{"formula": "Sc₂SbSe", "sg": "Pmmn", "xc": "OFR2", "near-Fermi-level density of states (DOS, window half-width ≈ 0.2 eV) [states/eV per atom]": 0.465}
{"formula": "V₂WSi₆", "sg": "C222", "case": "+2% uniaxial strain along [001]", "xc": "r2SCAN+SOC", "near-Fermi-level density of states (DOS, window half-width ≈ 0.2 eV) [states/eV per atom]": 0.476, "strain energy per atom [meV per atom]": 6.573, "uniaxial normal stress (compression negative) [GPa]": 7.780}
{"formula": "CoCu3Al4", "sg": "Cmmm", "xc": "DFT (PBEsol)", "near-Fermi-level density of states (DOS, window half-width ≈ 0.2 eV) [states/eV per atom]": 0.283}
{"formula": "Ni₄Cu₅", "sg": "I4/mmm", "xc": "DFT-LDA", "near-Fermi-level density of states (DOS, window half-width ≈ 0.2 eV) [states/eV per atom]": 1.143, "electron spin polarization in an energy window around EF [%]": -5.40, "largest on-site spin moment [Bohr magnetons]": 0.031}
{"formula": "hexagonal Sb₂Te", "sg": "P-3m1", "case": "+3% uniaxial strain along [11-20], other dimensions held", "xc": "OFR2", "near-Fermi-level density of states (DOS, window half-width ≈ 0.2 eV) [states/eV per atom]": 0.068}
{"formula": "Ru7Pt", "sg": "Fmm2", "case": "-2% uniaxial strain along [010]", "xc": "r2SCAN meta-GGA", "near-Fermi-level density of states (DOS, window half-width ≈ 0.2 eV) [states/eV per atom]": 0.830, "strain energy per atom [meV per atom]": 10.66, "uniaxial normal stress (compression negative) [GPa]": -12.14}
{"formula": "hexagonal tantalum disilicide", "xc": "PBEsol+SOC", "near-Fermi-level density of states (DOS, window half-width ≈ 0.2 eV) [states/eV per atom]": 0.355}
{"formula": "A15 Ti₃Ir", "sg": "Pm-3n", "case": "+2% uniaxial strain along [001]", "xc": "HSEsol", "near-Fermi-level density of states (DOS, window half-width ≈ 0.2 eV) [states/eV per atom]": 0.759, "strain energy per atom [meV per atom]": -0.978, "uniaxial normal stress (compression negative) [GPa]": -0.139}
{"formula": "Fe₂Ni", "sg": "P-3m1", "case": "-3% biaxial strain in the (11-20) plane", "xc": "DFT (PBEsol)", "near-Fermi-level density of states (DOS, window half-width ≈ 0.2 eV) [states/eV per atom]": 1.392, "avg. Fermi velocity vF [10⁵ m/s]": 2.575, "largest on-site spin moment [Bohr magnetons]": 2.190, "mean in-plane stress σ∥ (positive = tensile) [GPa]": -12.19}
{"formula": "corundum-type vanadium sesquioxide", "sg": "R-3c", "case": "+1% biaxial strain in the (11-20) plane", "measured": "unstrained V2O3 (R-3c): ordered moment 1.2 μB (for V)", "xc": "r2SCAN+rVV10", "near-Fermi-level density of states (DOS, window half-width ≈ 0.2 eV) [states/eV per atom]": 0.473, "electron spin polarization in an energy window around EF [%]": 100, "largest on-site spin moment [Bohr magnetons]": 1.901, "strain energy per atom [meV per atom]": 0.734, "mean in-plane stress σ∥ (positive = tensile) [GPa]": 2.034}
{"formula": "CoAu3Ni3", "sg": "Imm2", "xc": "HISS", "near-Fermi-level density of states (DOS, window half-width ≈ 0.2 eV) [states/eV per atom]": 0.217, "electron spin polarization in an energy window around EF [%]": -19.95, "largest on-site spin moment [Bohr magnetons]": 2.366}
{"formula": "UCu₂Sn₂", "sg": "P4/nmm", "xc": "r2SCAN meta-GGA", "near-Fermi-level density of states (DOS, window half-width ≈ 0.2 eV) [states/eV per atom]": 0.869, "electron spin polarization in an energy window around EF [%]": 60.05, "largest on-site spin moment [Bohr magnetons]": 2.514}
{"formula": "Ni5Ag4", "sg": "I4/mmm", "xc": "WC", "near-Fermi-level density of states (DOS, window half-width ≈ 0.2 eV) [states/eV per atom]": 1.309, "electron spin polarization in an energy window around EF [%]": -68.68, "largest on-site spin moment [Bohr magnetons]": 0.478}
{"formula": "Au₃Cu₂", "sg": "R-3m", "xc": "r2SCAN+SOC", "near-Fermi-level density of states (DOS, window half-width ≈ 0.2 eV) [states/eV per atom]": 0.291}
{"formula": "NbW7", "sg": "P4/mmm", "case": "at 8 GPa", "xc": "HSE06 hybrid DFT", "near-Fermi-level density of states (DOS, window half-width ≈ 0.2 eV) [states/eV per atom]": 0.314}
{"formula": "Cd2Hg3S2Te3", "sg": "Imm2", "case": "at 4.5 GPa", "xc": "DFT-LDA", "near-Fermi-level density of states (DOS, window half-width ≈ 0.2 eV) [states/eV per atom]": 0.354}
{"formula": "AgCuBi", "sg": "I4/mmm", "case": "+1.2% uniaxial strain along [100]", "xc": "r2SCAN meta-GGA", "near-Fermi-level density of states (DOS, window half-width ≈ 0.2 eV) [states/eV per atom]": 0.421, "strain energy per atom [meV per atom]": 0.648, "uniaxial normal stress (compression negative) [GPa]": 0.843}
{"formula": "NbRh₇", "sg": "Fm-3m", "xc": "HSE06 hybrid DFT", "near-Fermi-level density of states (DOS, window half-width ≈ 0.2 eV) [states/eV per atom]": 0.522}
{"formula": "La2Cu6In", "sg": "P-3m1", "case": "on the lattice of La2Cu6Al", "xc": "r2SCAN meta-GGA", "near-Fermi-level density of states (DOS, window half-width ≈ 0.2 eV) [states/eV per atom]": 0.498}
{"formula": "Mg₂CdY₃Cu₃", "sg": "Amm2", "case": "-0.75% biaxial strain in the (001) plane", "xc": "DFT-LDA", "near-Fermi-level density of states (DOS, window half-width ≈ 0.2 eV) [states/eV per atom]": 0.812}
{"formula": "InY₂Pd₃", "sg": "P4/mmm", "xc": "DFT-LDA", "remark": "doubtful: the k-mesh, or the interpolation on it, may be too coarse", "near-Fermi-level density of states (DOS, window half-width ≈ 0.2 eV) [states/eV per atom]": 0.540}
{"formula": "HfCo₂NiGe₂", "sg": "P-4m2", "case": "on the lattice of HfPd2NiGe2", "xc": "DFT (PBEsol)", "near-Fermi-level density of states (DOS, window half-width ≈ 0.2 eV) [states/eV per atom]": 0.978, "electron spin polarization in an energy window around EF [%]": -9.40, "largest on-site spin moment [Bohr magnetons]": 0.582}
{"formula": "ordered Ba₀.₅Sr₀.₅RhO₃", "sg": "P3m1", "case": "+3.6% biaxial strain in the (0001) plane, other dimensions held", "xc": "r2SCAN meta-GGA", "near-Fermi-level density of states (DOS, window half-width ≈ 0.2 eV) [states/eV per atom]": 0.605, "strain energy per atom [meV per atom]": 16.07, "mean in-plane stress σ∥ (positive = tensile) [GPa]": 4.859}
{"formula": "lead telluride", "sg": "F-43m", "case": "on the lattice of HgTe", "xc": "DFT-LDA", "near-Fermi-level density of states (DOS, window half-width ≈ 0.2 eV) [states/eV per atom]": 0.319, "avg. Fermi velocity vF [10⁵ m/s]": 5.624, "elastic tensor component C11 [GPa]": 57.77, "elastic tensor component C12 [GPa]": 105.9, "elastic tensor component C44 [GPa]": -59.51}
{"formula": "CuAlOSe", "sg": "P4/nmm", "xc": "LDA+U", "near-Fermi-level density of states (DOS, window half-width ≈ 0.2 eV) [states/eV per atom]": 0.228}
{"formula": "CaAuCdGe₂", "sg": "I-4m2", "case": "on the lattice of BaAuCdGe2", "xc": "DFT (PBEsol)", "near-Fermi-level density of states (DOS, window half-width ≈ 0.2 eV) [states/eV per atom]": 0.249}
{"formula": "Fe3Cu4", "sg": "R3", "case": "+4.5% biaxial strain in the (10-10) plane, other dimensions held", "xc": "HSE12", "remark": "doubtful: the cells may be in different spin or electronic states, so their differences needn't come from the stated change", "near-Fermi-level density of states (DOS, window half-width ≈ 0.2 eV) [states/eV per atom]": 0.274, "electron spin polarization in an energy window around EF [%]": -22.53, "largest on-site spin moment [Bohr magnetons]": 3.355}
{"formula": "PdSn", "sg": "Pnma", "case": "-1.6% uniaxial strain along [010]", "xc": "DFT (PBEsol)", "near-Fermi-level density of states (DOS, window half-width ≈ 0.2 eV) [states/eV per atom]": 0.238}
{"formula": "MnCo2Al", "sg": "Fm-3m", "xc": "PBEsol+SOC", "near-Fermi-level density of states (DOS, window half-width ≈ 0.2 eV) [states/eV per atom]": 0.550, "largest on-site spin moment [Bohr magnetons]": 2.623, "maximum absolute local orbital moment [Bohr magnetons]": 0.016}
{"formula": "CoPtNiSi₃", "sg": "Pmm2", "xc": "DFT-LDA", "near-Fermi-level density of states (DOS, window half-width ≈ 0.2 eV) [states/eV per atom]": 0.546}
{"formula": "Cr₃Au", "sg": "Pm-3n", "xc": "BEEF-vdW", "near-Fermi-level density of states (DOS, window half-width ≈ 0.2 eV) [states/eV per atom]": 1.207, "elastic tensor component C11 [GPa]": 209.2, "elastic tensor component C12 [GPa]": 223.7, "elastic tensor component C44 [GPa]": 9.38}
{"formula": "orthorhombic chromium monoboride", "xc": "HSE12s", "near-Fermi-level density of states (DOS, window half-width ≈ 0.2 eV) [states/eV per atom]": 0.421, "avg. Fermi velocity vF [10⁵ m/s]": 4.938}